According to DFT-r2SCAN, InHg2AuTe4 [I-42m] (in the AgHg2InTe4 lattice) has a mean distance to the nearest neighbour of 2.788 Å and a mean distance from the Au site to its 4 nearest neighbours of 2.749 Å.
According to DFT-PBEsol, BaLi4Sb2 [R-3m] (in the Li4BaAs2 lattice) has a mean distance to the nearest neighbour of 2.728 Å and a mean distance from the Sb site to its 7 nearest neighbours of 2.702 Å.
At the DFT-r2SCAN level, matlockite-type BaFCl [P4/nmm] (+1.2% shear strain between [001] and [110]) shows a mean distance to the nearest neighbour of 2.840 Å, a shortest distance from Cl to its first shell of neighbours of 3.226 Å and a longest distance from Cl to its first shell of neighbours of 3.369 Å.
According to DFT-r2SCAN, TiPb2Se2S2 [Fmm2] (in the Cd2TiSe2S2 lattice) has a mean distance to the nearest neighbour of 2.418 Å and a mean distance from the Pb site to its 4 nearest neighbours of 2.766 Å.
According to DFT-r2SCAN, SnAgSc [Imm2] (in the ScAgGa lattice) has a mean distance to the nearest neighbour of 2.709 Å and a mean distance from the Sn site to its 10 nearest neighbours of 2.913 Å.
At the DFT-r2SCAN level, NiRuW2 [Pmm2] (+2% axial strain along [001] at fixed cross-section) shows a mean distance to the nearest neighbour of 2.667 Å, a shortest distance from W to its first shell of neighbours of 2.650 Å and a longest distance from W to its first shell of neighbours of 2.829 Å.
According to DFT-r2SCAN, Sn2Si3 [Cm] (on the lattice of Ge2Si3) has a mean distance to the nearest neighbour of 2.316 Å and a mean distance from the Sn site to its 4 nearest neighbours of 2.541 Å.
According to DFT-HSE06, Cu2LiAgBr4 [I222] (in the KLiCu2Br4 lattice) has a mean distance to the nearest neighbour of 2.467 Å and a mean distance from the Ag site to its 8 nearest neighbours of 3.527 Å.
According to DFT-r2SCAN, Hg3MgS2Te2 [Amm2] (in the CdHg3S2Te2 lattice) has a mean distance to the nearest neighbour of 2.632 Å and a mean distance from the Mg site to its 4 nearest neighbours of 2.660 Å.
According to DFT-r2SCAN, Hg2Ca3P4 [C2/m] (in the Ca3Zn2P4 lattice) has a mean distance to the nearest neighbour of 2.576 Å and a mean distance from the Hg site to its 4 nearest neighbours of 2.609 Å.
According to DFT-r2SCAN, B5P3AsSb [R3m] (+3.6% shear strain between [1-100] and [0001]) has a mean distance to the nearest neighbour of 1.995 Å, a shortest distance from P to its first shell of neighbours of 1.920 Å and a longest distance from P to its first shell of neighbours of 2.054 Å.
At the DFT-r2SCAN level, alpha-PbO2-type germanium dioxide [Pbcn] (sheared by +4.5% between the [010] and [100] axes) shows a mean distance to the nearest neighbour of 1.854 Å, a shortest distance from O to its first shell of neighbours of 1.850 Å and a longest distance from O to its first shell of neighbours of 1.984 Å.
At the DFT-r2SCAN level, AlGaSe3 [R32] (in the GaAlS3 lattice) shows a mean distance to the nearest neighbour of 2.383 Å and a mean distance from the Se site to its 4 nearest neighbours of 2.440 Å.
At the DFT-r2SCAN level, Ag2La2Ba2SeS5 [Cm] (in the Sr2La2Ag2SeS5 lattice) shows a mean distance to the nearest neighbour of 2.796 Å and a mean distance from the Ba site to its first shell of neighbours of 3.154 Å.
At the DFT-r2SCAN level, Sc2O3 (scandium oxide) [C2/m] (in the Ga2O3 lattice) (remark: doubtful: a control may not isolate what it is meant to, or may not be quite as described) shows a mean distance to the nearest neighbour of 1.984 Å and a mean distance from the Sc site to its first shell of neighbours of 2.049 Å.
According to DFT-r2SCAN, CuAl [P6/mmm] (+2.4% axial strain along [1-100] at fixed cross-section) has a mean distance to the nearest neighbour of 2.508 Å, a shortest distance from Al to its first shell of neighbours of 2.497 Å and a longest distance from Al to its first shell of neighbours of 2.542 Å.